With LAK on r²SCAN geometries, we obtain for an In atom (bonded to 5 O; 3.33 Å from the defect) at an O vacancy holding one H (charge +1; as H on metal; the missing O was bonded to 1 In, 1 Ga and 1 Zn; nearest metals Zn at 1.8 Å, In at 2.0 Å, Ga at 2.8 Å, Zn at 3.0 Å and Zn at 3.3 Å) in amorphous InGaZnO4 of low density (5.24 g/cm³) (remark: such values missed their lab check, which had only other elements; a learned potential made the glass; the structure isn't a minimum in HSE06) a quadrupole coupling C_Q of ¹¹⁵In of -166 MHz.

With r²SCAN, we obtain for an In atom (bonded to 5 O; 3.48 Å from the defect) at an O vacancy holding two H (charge 0; as two H on metals; the missing O was bonded to 4 In; nearest metals In at 2.0 Å, In at 2.1 Å, In at 2.9 Å, In at 3.2 Å and In at 3.6 Å) in amorphous In2O3 (a-In2O3) (remark: such values missed their lab check, which had only other elements; a learned potential made the glass; the structure isn't a minimum in HSE06) a quadrupole coupling C_Q of ¹¹⁵In of -148 MHz and a field-gradient asymmetry η of 0.72.

Calculations on an In atom (bonded to 4 O; to 5 O without the defect; 2.68 Å from the defect) at an O vacancy holding one H (charge +1; as H on metal; the missing O was bonded to 4 In; nearest metals In at 2.0 Å, In at 2.3 Å, In at 2.5 Å, In at 2.7 Å and In at 3.6 Å) in In-Ga-Zn oxide (amorphous, 2:1:1 metal atomic ratio) with HSE06 on r²SCAN geometries (remark: such values missed their lab check, which had only other elements; a learned potential made the glass) yield a quadrupole coupling C_Q of ¹¹⁵In of -282 MHz.

With r²SCAN with semicore states, we obtain for an In atom (bonded to 5 O at 2.08 to 2.17 Å) (the higher in coupling of 2 such) in amorphous In-Ga-Zn oxide (In:Ga:Zn = 4:1:1) (defect-free, quenched sample 2) (remark: such values missed their lab check, which had only other elements; a learned potential made the glass) a quadrupole coupling C_Q of ¹¹⁵In of 289 MHz.

With LAK on r²SCAN geometries, we obtain for an In atom (bonded to 6 O at 2.12 to 2.23 Å) in In-Ga-Zn oxide (amorphous, 4:2:3 metal atomic ratio) (defect-free, melt-quenched sample 5) (remark: such values missed their lab check, which had only other elements; a learned potential made the glass) a quadrupole coupling C_Q of ¹¹⁵In of -112 MHz.

Calculations on an In atom (bonded to 5 O; 2.57 Å from the defect) at interstitial H (charge +1; as a hydroxyl; nearest metals Zn at 2.3 Å, In at 2.6 Å, In at 2.7 Å, In at 2.8 Å and In at 2.9 Å) in In-Ga-Zn oxide (amorphous, 5:1:3 metal atomic ratio) with HSE06 on r²SCAN geometries (remark: such values missed their lab check, which had only other elements; a learned potential made the glass) yield a quadrupole coupling C_Q of ¹¹⁵In of -86 MHz.

With r²SCAN, we obtain for an In atom (bonded to 5 O at 2.10 to 2.24 Å) in In-Ga-Zn oxide (amorphous, 3:1:1 metal atomic ratio) (defect-free, melt-quenched sample 4) (remark: such values missed their lab check, which had only other elements; a learned potential made the glass) a quadrupole coupling C_Q of ¹¹⁵In of 167 MHz and a field-gradient asymmetry η of 0.53.

Calculations on an In atom (neighbours O at 2.05, 2.05, 2.11, 2.28 and 2.31 Å; nearest metal Zn at 3.06 Å; 2.58 Å from the defect) at an O vacancy (charge +2; the missing O was bonded to 2 In and 1 Zn; nearest metals In at 2.1 Å, Zn at 2.2 Å, In at 2.6 Å, In at 3.3 Å and In at 3.4 Å) in In-Ga-Zn oxide (amorphous, 10:1:1 metal atomic ratio) with HSE06 on r²SCAN geometries (remark: such values missed their lab check, which had only other elements; a learned potential made the glass) yield a quadrupole coupling C_Q of ¹¹⁵In of 450 MHz and a field-gradient asymmetry η of 0.80.

Calculations on an In atom (bonded to 5 O; 3.25 Å from the defect) at an O vacancy holding one H (charge +1; as H on metal; the missing O was bonded to 2 In and 2 Zn; nearest metals Zn at 1.9 Å, In at 2.0 Å, In at 2.2 Å, Zn at 2.4 Å and Zn at 3.0 Å) in In-Ga-Zn oxide (amorphous, 5:1:6 metal atomic ratio) with LAK on r²SCAN geometries (remark: such values missed their lab check, which had only other elements; a learned potential made the glass) yield a quadrupole coupling C_Q of ¹¹⁵In of -146 MHz.